Computed values

* ScAgTe2 (space group R3m), (11-20) surface, 8.4 Å film: GGA-PBEsol electron affinity χ 4.33 eV
* KAgF3 (space group Pnma, No. 62), (1 0 0) facet, 6.2 Å film: GGA-PBEsol mean density of states in a window of roughly ±0.2 eV centred on EF 0.196 states/eV per atom
* MgCu2SiSSe3 (space group Cm, No. 8), (0 1 0) facet, 4.0 Å film: HSE theoretical band gap Eg 3.28 eV
* CuInSTe (space group Cc, No. 9), (0 1 0) facet, 8.2 Å film: WC (remark: doubtful: it includes the strain energy of another functional's geometry) surface energy γ 0.41 J/m^2
* LaY3Ni4O10 (space group Pm, No. 6): HSE elastic Debye temperature θD 470.9 K
* Ni2CuAl5 (space group R3m, No. 160), (11-20) facet, 6.9 Å film: OFR2 (remark: doubtful: it includes the strain energy of another functional's geometry) surface energy γ 1.35 J/m^2
* L12 CrPt3, tin on the platinum site (Sn_{Pt}), 1 in 24: HSE (remark: doubtful) total spin magnetic moment of the cell 26.09 μB
* Rh2Ni3 (space group R-3m), (10-11) surface, 8.9 Å film: r²SCAN surface energy γ 2.39 J/m^2
* RuRhAl12 (space group Amm2, No. 38): HSE03 mean density of states in a window of roughly ±0.4 eV centred on EF 0.269 states/eV per atom
* CrMn2Ni5 (space group I4/mmm): MEAM (force field) C44 87.11 GPa, highest phonon frequency at q = 0 for the cell used in the calculation 300.7 cm⁻¹, ν (Hill average) 0.335, aggregate compressional wave velocity VP 5.634 km s⁻¹, S-wave velocity of the polycrystalline material 2.809 km s⁻¹, elastic Debye temperature θD 416.8 K
* pilsenite (Bi4Te3) (space group R-3m, No. 166), yttrium on the bismuth site (Y_{Bi}) (6-fold site), 1 in 16: r²SCAN substitution energy E_sub -3.33 eV
* beta-Ge3N4, arsenic on the nitrogen site (As_{N}) (site 2 of 2), 1 in 24: DD-r2SCANH theoretical energy separation between the highest filled and lowest empty states 2.399 eV
* PdGeBi (space group C2/m, No. 12), (1 0 0) facet, 17.5 Å film: HSE theoretical band gap Eg 0.00 eV
* Pd14CuBi (space group Amm2, No. 38), neutral copper-on-palladium antisite (Cu_{Pd}) (site 2 of 7), 32-atom cell, from the pure elements: AM05 (remark: doubtful: it includes the strain energy of another functional's geometry) ΔEf -0.15 eV
* Ca3Pt2Rh2Ge4 (space group Immm), neutral Pt-on-Rh antisite, 33-atom cell, from the pure elements: r2SCAN+D3(BJ)-ATM (remark: doubtful: it includes the strain energy of another functional's geometry) ΔEf -0.02 eV
* TlCl2Br (space group Cm, No. 8), nanosheet, 2 layers: r2SCAN+D3(BJ) energy of cleavage 0.18 J/m^2